compound  space group  case  method  remark  result
Au2AlSn  P-6m2  (11-20) surface, 4.1 Å film  SevenNet-0 (machine-learned potential)  -  surface energy γ 0.42 J/m²
FeGa  Pm-3m  Si substituting for Ga, 1 in 16  PBEsol  -  DOS within ~0.4 eV of EF 1.099 states/eV per atom; spin polarization near the Fermi level -33.71 %; total spin moment per cell 8.036 Bohr magnetons; maximum local spin moment 1.122 Bohr magnetons
Ni3Te2 (nickel telluride)  P21/m  (010) surface plane, 5.7 Å thick  MACE-MPA-0 (machine-learned potential)  -  surface energy γ 0.72 J/m²
intermetallic CoPt  P2/m  (001) surface plane, 12.9 Å thick  r2SCAN  doubtful: it includes the strain energy of another functional's geometry  surface energy γ 1.79 J/m²
1T-PtSe2  -  atomically thin sheet, 1L  LDA+SOC  -  conduction band minimum below the vacuum level 4.60 eV
Cd3Se2S  Cmc21  -  MACE-MPA-0 (machine-learned potential)  -  formation energy from the elements -0.64 eV atom⁻¹
PtS (platinum sulfide)  P42/mmc  (101) surface plane, 12.1 Å thick  HSE06@PBE  -  conduction band minimum below the vacuum level 4.85 eV
Mg5S4Se  R3m  (11-20) surface, 8.1 Å film  r2SCAN  -  conduction band minimum below the vacuum level 2.89 eV
BaSrZr2O6 (barium strontium zirconium oxide)  I4mm  -  PBE  -  volume 14.9 Å^3/atom
Ta2NbSi6 (tantalum niobium silicide)  C222  (001) surface plane, 19.7 Å thick  r2SCAN  -  DOS within ~0.2 eV of EF 0.523 states/eV per atom
InI (indium iodide)  Cmcm  iodine-site tellurium (Te_I), 1 in every 12 substituted  r2SCAN+rVV10  doubtful: it includes the strain energy of another functional's geometry  ΔE_sub 1.34 eV
Hf2ZrTiO8 (hafnium zirconium titanium oxide)  Pm  neutral interstitial oxygen (O_i), 24 atoms per supercell, pure elements as reference  PBE  doubtful: it includes the strain energy of another functional's geometry  formation energy E_f 2.23 eV
antifluorite Li2O  -  (111) surface plane, 8.0 Å thick  PBEsol  doubtful: it includes the strain energy of another functional's geometry  surface energy γ 0.63 J/m²
TaWS2Se2  Cm  sheet, 2 layers  PBE+D3(BJ)  -  energy of cleavage 0.60 J/m²
Sn2Pt2Se7S  -  atomically thin sheet  LDA  doubtful: the reference from which the result counts may be unsound  conduction band minimum below the vacuum level 4.83 eV
ordered GaSe0.25S0.75  P3m1  sulfur-site arsenic (As_S) (site 2 of 3), 1 in every 12 substituted  PBE+D3  doubtful  total spin moment per cell 0.222 Bohr magnetons; maximum local spin moment 0.039 Bohr magnetons
rutile MgF2  P42/mnm  (001) surface plane, 6.0 Å thick  PW91  -  conduction band minimum below the vacuum level 2.01 eV
ordered CdSe0.5Te0.5  P3m1  (11-20) surface plane, 4.4 Å thick  PBEsol  -  calculated direct band gap 2.323 eV
In2GaTe3 (indium gallium telluride)  Immm  (100) surface plane, 4.3 Å thick  LDA  -  workfunction 4.85 eV
TiMo2PtS8 (titanium molybdenum platinum sulfide)  P3m1  -  PBE+D3(BJ)  doubtful  DOS within ~0.4 eV of EF 0.319 states/eV per atom
ZrOSe  P4/nmm  (100) surface, 5.5 Å film  r2SCAN  -  ionization potential (IP) 5.10 eV
ordered Ge0.875Si0.125  C2/m  neutral germanium vacancy (V_Ge) (site 4 of 5), calculated in a cell of 32 atoms  PBEsol  -  average outward breathing displacement of the defect's nearest neighbours -0.379 Å; largest displacement magnitude among host-lattice atoms 0.452 Å
rock-salt BaS  Fm-3m  (110) surface plane, 8.9 Å thick  LDA  -  surface energy γ 0.77 J/m²
intermetallic MnFe2Ni  P4/mmm  -  LDA  doubtful  formation energy from the elements -0.03 eV atom⁻¹